Simulation summary

LaZrSb<sub>2</sub> in R-3m was studied in r²SCAN+rVV10, where its DOS at E<sub>F</sub> with SOC equals 0.57 per eV per atom.
Zr2Ag in I4/mmm was studied in r²SCAN, where its shear elastic modulus equals 42.0 GPa, its modulus of elasticity equals 111 GPa, its lateral contraction ratio ν equals 0.33, its mass density equals 7.55 g/cm³, its bulk modulus (K) equals 107 GPa and its universal elastic anisotropy (A<sub>U</sub>) equals 1.3.
CaZr<sub>2</sub>H<sub>7</sub> in I4mm was studied in r²SCAN, where its density of electronic states at ε<sub>F</sub> equals 0.061 per eV per atom.
Within r²SCAN, Cr<sub>2</sub>TeSe<sub>2</sub> in Immm is found to have a small-sphere absorption in water over the 400–700 nm range of 15 μm²/μm³ and a small-sphere absorption in water over the 700–1350 nm range of 6.2 μm²/μm³.
Ba<sub>2</sub>CaV<sub>2</sub>O<sub>8</sub> in R-3m was studied in r²SCAN+SOC, where its SOC-induced valence-band spin splitting equals 0.00 meV, its spin-splitting parameter α of the valence band equals 0.00 eV Å, its conduction-band spin splitting equals 0.00 meV and its spin-splitting parameter α of the conduction band equals 0.00 eV Å.
Within r²SCAN+rVV10, CuC<sub>2</sub>O<sub>2</sub>N<sub>2</sub>H<sub>10</sub>Cl<sub>2</sub> in P-1 is found to have a magnitude of the O quadrupole coupling constant of 14.9 MHz, a highest ν<sub>NQR</sub>(O) of 3.99 MHz, an EFG tensor eigenvalue V<sub>zz</sub> for Cl of 10.8 ×10²¹ V/m², an electric field gradient asymmetry η at the chlorine nucleus of 0.48, a magnitude of the Cl quadrupole coupling constant of 21.3 MHz and a highest ν<sub>NQR</sub>(Cl) of 11.0 MHz.
Within r²SCAN, YScZn in P63/mmc is found to have a small-sphere absorption in water over the 400–700 nm range of 19 μm²/μm³ and a small-sphere absorption in water over the 700–1350 nm range of 6.4 μm²/μm³.
V<sub>2</sub>Rh<sub>3</sub>Pt<sub>3</sub> in Pm was studied in r²SCAN, where its average Bader volume per V atom equals 9.0 Å^3, its average Bader volume per Rh atom equals 14.6 Å^3 and its average Bader volume per Pt atom equals 16.8 Å^3.
Within r²SCAN, TiTaB in Cmcm is found to have a ρλ along the worst axis of 15.7 ×10⁻¹⁶ Ω m².
Ti<sub>2</sub>AuAl<sub>3</sub> in P6<sub>3</sub>/mmc was studied in r²SCAN, where its smallest aluminum–aluminum separation d<sub>min</sub> equals 2.52 Å, its Au–Al nearest-neighbor distance equals 2.57 Å and its smallest titanium–titanium separation d<sub>min</sub> equals 2.89 Å.
Co<sub>2</sub>Pd<sub>9</sub>Cu in P4/mmm was studied in r²SCAN, where its cobalt 3d occupation number per atom equals 7.5, its cobalt 3d band centre (filled states only, Fermi level at zero) equals -2.87 eV, its palladium 4d occupation number per atom equals 9.3, its palladium 4d band centre (filled states only, Fermi level at zero) equals -2.80 eV, its copper 3d occupation number per atom equals 9.8 and its copper 3d band centre (filled states only, Fermi level at zero) equals -2.05 eV.
Sc<sub>3</sub>CoZn in Fmmm was studied in r²SCAN, where its scandium 3d occupation number per atom equals 2.0, its scandium 3d band centre (filled states only, Fermi level at zero) equals -1.56 eV, its cobalt 3d occupation number per atom equals 8.0, its cobalt 3d band centre (filled states only, Fermi level at zero) equals -1.88 eV, its zinc 3d occupation number per atom equals 9.9 and its zinc 3d band centre (filled states only, Fermi level at zero) equals -7.29 eV.